alpha-stannous oxide, indium–fluorine complex (In(Sn)–F(O)), charge 0, atom: O with 3 Sn at 2.16 to 2.23 Å, 1 In at 2.41 Å and 1 F at 2.70 Å, 2.4 Å from the defect by PBEsol ΔSCF on r2SCAN geometries (remark: such values missed their lab check) -> O 1s core-electron binding energy shift (ΔCEBE) relative to the pristine lattice -0.19 eV
crystalline Si(001) with a nitrided SiO2 overlayer, added O atom (bonded to 1 H at 0.96 Å and 1 Si at 1.64 Å with an angle of 125°; 0.2 Å into the amorphous SiO2 from the interface) at a Si dangling bond (backed by three Si) with added OH (charge 0; 0.1 Å into the Si from the interface) in a stack by PBEsol ΔSCF on HSE06 geometries (remark: atoms' shifts narrowly missed their lab check; one small model of the interface) -> O 1s CLS vs. mean BE inside defect-free a-SiO2 -1.13 eV, ΔE_init(O 1s) relative to the mean binding energy inside defect-free a-SiO2 -0.39 eV, core-hole screening part of the oxygen 1s XPS peak shift from the mean position inside the defect-free amorphous SiO2 layer -0.74 eV